Calculated properties

## NiZnO$_{2}$ in P4/mmm, #123, temperature: 300
Boltzmann equation in r2SCAN+U results
average frequency-normalised phonon broadening at 300 K from r2SCAN+U Boltzmann transport calculations: 3.20 %
coherence fraction κ$_{C}$/κ$_{L}$ at 300 K (r2SCAN+U, BTE): 1.84 %

## Zn$_{4}$Na$_{3}$K$_{7}$Ge$_{4}$S$_{17}$ in P-43m, #215
HSE06 results
magnetic moment: 0.00 μB per atom

## Ir$_{2}$W$_{5}$B$_{14}$ in Cmcm, #63
r²SCAN results
bulk modulus K: 321 GPa

## W$_{5}$In$_{3}$O$_{15}$ in P4/mbm, #127
r²SCAN results
plasma energy (minimum over polarisation directions): 3.12 eV
ω$_{p}$,mid/ω$_{p}$,max (principal values): 0.66
flat-surface solar absorptance: 61 %
visible light transmittance of a film 10 nm thick: 79 %
plasmonic quality factor −ε$_{1}$/ε$_{2}$ at 633 nm: 0.00
power reflection coefficient at 633 nm: 11 %

## HfGeI$_{6}$ in R3, #146
r2SCAN with the gap of HSE06, with independent particles results
film k at 193 nm: 1.41
index of refraction of the film at 193 nm: 1.76

## ordered Cd$_{0.25}$Zn$_{0.75}$Sb$_{2}$ in P2$_{1}$, #4
HSE06 results
calculated energy band gap: 1.25 eV

## Ag3CuZnBeSi2Se7S in P1
HSE06 with spin-orbit coupling, on the junction's k-mesh results
calculated SOC-included band gap of the junction's host crystal: 2.22 eV

## Zr5C4Cl2 in P-3m1
r²SCAN results
formation energy per atom: -1.32 eV atom⁻¹